DFT results

compound & system & functional & remark & ⁶⁷Zn C_Q [MHz] \\
\hline
low-density a-InGaZnO$_4$ model with ρ = 4.75 g·cm⁻³ & Zn atom (bonded to 4 O; 2.97 Å from the defect) at interstitial H (charge +1; as a hydroxyl; nearest metals Ga at 2.6 Å, In at 2.8 Å, Ga at 2.9 Å, Zn at 3.0 Å and Zn at 3.4 Å) & LAK on r2SCAN geometries & such values missed their lab check; a learned potential made the glass & 32.8 \\